Computed values

At the GGA-PBEsol level, the (101) surface of Fe4Rh5Cu (P4/mmm) (11.7 Å film) shows a γ$_{surf}$ of 2.6 J m⁻².

At the vdW-DF3-opt1 level, a (001)-oriented surface of Ti$_3$Rh (No. 63) (17.5 Å film) (remark: doubtful: it includes the strain energy of another functional's geometry) shows a γ$_{surf}$ of 2.2 J m⁻².

At the r2SCAN+rVV10 level, the (010) surface of Mg3Se2Te (Cc) (6.5 Å film) (remark: doubtful: it includes the strain energy of another functional's geometry) shows a γ$_{surf}$ of 0.6 J m⁻².

According to r²SCAN, a (11$\bar{2}$0)-oriented surface of BaTa$_2$O$_6$ (No. 162) (8.0 Å film) has a γ$_{surf}$ of 0.9 J m⁻².

At the SCAN+rVV10 level, a (100)-oriented surface of TiV$_2$WN$_2$ (No. 44) (3.9 Å film) (remark: doubtful: it includes the strain energy of another functional's geometry) shows a γ$_{surf}$ of 2.2 J m⁻².

At the r2SCAN+SOC level, a (010)-oriented surface of LaYS$_3$ (No. 11) (11.9 Å film) (remark: doubtful: it includes the strain energy of another functional's geometry) shows a γ$_{surf}$ of 0.9 J m⁻².

At the HSE level, a (010)-oriented surface of SnGeTe$_3$ (No. 46) (6.3 Å film) (remark: doubtful: it includes the strain energy of another functional's geometry) shows a γ$_{surf}$ of 0.0 J m⁻².

According to GGA-PBEsol, the (10-10) surface of Mg2Si (P-62m) (12.2 Å film) has a γ$_{surf}$ of 1.0 J m⁻².